First-principles data

crystal	symmetry	theory	result
MgGeAsP	I2$_1$2$_1$2$_1$	PET-OMAD-S (machine-learned potential)	Hill shear modulus 26.81 GPa; E$_{Hill}$ 69.95 GPa; maximum zone-centre phonon frequency ω$_{max}$ of the modelled cell 359.4 cm-1; VRH Poisson's ratio 0.305; isotropic aggregate V$_P$ 5.128 km s⁻¹; polycrystalline transverse sound velocity 2.718 km s⁻¹
Cs2SnCl6	P-3m1	PBEsol	Hill shear modulus 4.55 GPa; E$_{Hill}$ 11.92 GPa; stiffness matrix element C11 27.98 GPa; stiffness matrix element C12 8.95 GPa; stiffness matrix element C13 3.35 GPa
H$_3$CdSI$_3$	P1	PET-OMAD-S+D3(BJ) (machine-learned potential)	Hill shear modulus 5.55 GPa; E$_{Hill}$ 14.50 GPa; VRH Poisson's ratio 0.306
Sn$_4$AuAg$_3$Sb$_4$	P$\bar{4}$3m	AM05	Hill shear modulus 4.20 GPa; E$_{Hill}$ 12.35 GPa; maximum zone-centre phonon frequency ω$_{max}$ of the modelled cell 124.4 cm-1; E$_{mix}$ (ref. AgSnSb and AuSnSb, both F$\bar{4}$3m) 1.347 meV/atom; VRH Poisson's ratio 0.469; isotropic aggregate V$_P$ 2.991 km s⁻¹
ScGe$_2$	P2$_1$/m	PET-MAD-S 1.6 (machine-learned potential)	Hill shear modulus 59.72 GPa; E$_{Hill}$ 143.8 GPa; VRH Poisson's ratio 0.204; isotropic aggregate V$_P$ 5.299 km s⁻¹; polycrystalline transverse sound velocity 3.232 km s⁻¹; elastic Debye temperature θ$_D$ 402.4 K
ZrBr$_2$I$_2$	C2/c	PET-OMat-S+D3(BJ) (machine-learned potential)	Hill shear modulus 7.21 GPa; E$_{Hill}$ 17.89 GPa; VRH Poisson's ratio 0.240
Mo$_2$W$_5$C$_7$	P$\bar{6}$m2	PET-OMAD-S (machine-learned potential)	Hill shear modulus 242.9 GPa; E$_{Hill}$ 593.4 GPa; stiffness matrix element C11 625.8 GPa; stiffness matrix element C12 183.5 GPa; stiffness matrix element C13 196.8 GPa; stiffness matrix element C33 816.7 GPa
MgZnV2O6	Amm2	PBEsol	Hill shear modulus 31.74 GPa; E$_{Hill}$ 87.72 GPa; maximum zone-centre phonon frequency ω$_{max}$ of the modelled cell 986.8 cm-1; maximum site-projected spin moment 1.007 Bohr magnetons; E$_{mix}$ (ref. MgVO$_3$ and ZnVO$_3$, both Cmcm) -0.769 meV/atom; VRH Poisson's ratio 0.382
Mo$_2$V$_{12}$SiGe	Fm$\bar{3}$	PET-OMAD-S (machine-learned potential)	Hill shear modulus 48.98 GPa; E$_{Hill}$ 135.0 GPa; maximum zone-centre phonon frequency ω$_{max}$ of the modelled cell 333.9 cm-1; E$_{mix}$ (ref. V$_6$MoSi and V$_6$MoGe, both Pm$\bar{3}$) -1.888 meV/atom; VRH Poisson's ratio 0.378; isotropic aggregate V$_P$ 5.951 km s⁻¹
Zr2Nb3MoN6	Amm2	PET-OMAD-S (machine-learned potential)	Hill shear modulus 146.4 GPa; E$_{Hill}$ 373.2 GPa; maximum zone-centre phonon frequency ω$_{max}$ of the modelled cell 642.1 cm-1; VRH Poisson's ratio 0.275; isotropic aggregate V$_P$ 7.549 km s⁻¹; polycrystalline transverse sound velocity 4.208 km s⁻¹
Ga$_2$HgZn$_3$V$_2$	Fmmm	PET-OMat-S (machine-learned potential)	Hill shear modulus 50.61 GPa; E$_{Hill}$ 131.2 GPa; maximum zone-centre phonon frequency ω$_{max}$ of the modelled cell 252.1 cm-1; E$_{mix}$ (ref. VZn$_2$Ga and VHg$_2$Ga, both P4/mmm) 29.71 meV/atom; VRH Poisson's ratio 0.296; isotropic aggregate V$_P$ 4.498 km s⁻¹
La$_3$YSb$_3$Bi	Immm	MACE-MPA-0 (machine-learned potential)	Hill shear modulus 29.73 GPa; E$_{Hill}$ 74.26 GPa; maximum zone-centre phonon frequency ω$_{max}$ of the modelled cell 136.9 cm-1; E$_{mix}$ (ref. La$_4$Sb$_3$Bi and Y$_4$Sb$_3$Bi, both I4/mmm) 12.12 meV/atom; VRH Poisson's ratio 0.249; isotropic aggregate V$_P$ 3.697 km s⁻¹